Computed values

Crystal & Space group & Case & experimental value & Functional & Remark & Result \\
\hline
Al3InN4 & P-43m & - & - & HSE06 & doubtful: it includes the strain energy of another functional's geometry & energy of mixing ΔE$_{mix}$ (reference states: AlN and InN, both in space group F-43m) 58.73 meV/atom \\
GaAlBAs3 & Imm2 & - & - & PBEsol & without LO-TO splitting & highest phonon wavenumber at q = 0 (without LO–TO splitting) 582 cm⁻¹ \\
scandia (Sc$_{2}$O$_{3}$) & C2/m & - & Sc2O3 (cubic, Ia-3): band gap 6.0 eV & r²SCAN & - & calculated electronic band gap 4.4 eV \\
MoAl$_{7}$ & P2/m & - & - & PET-OMAD-S (machine-learned potential) & - & atomic volume 16 Å3/atom \\
HfZrNbN$_{2}$ & R3m & - & - & PBEsol & - & resistivity ρ at 300 K 23 μΩ-cm \\
HfRhPtIn & I-4m2 & - & - & LDA & - & atomic volume 16 Å3/atom \\
B3 zinc(II) oxide & - & uniaxially strained by -0.8% along [110] & - & LDA & - & elastic strain energy 0.264 meV/atom; uniaxial stress (tension positive) -0.914 GPa \\
Sc2HgSe4 & P-42m & - & - & LDA & - & Debye temperature from elastic wave velocities 141.9 K \\